{"compound": "Cu3Ag3Sn2Sb2", "space_group": "Pm", "method": "hybrid DFT (HSE06)", "remark": "doubtful: the cell and its end members may not have kept one structure", "excess enthalpy over a mechanical mixture of P21/m Ag₃SnSb and P21/m Cu₃SnSb [meV atom⁻¹]": 21.41}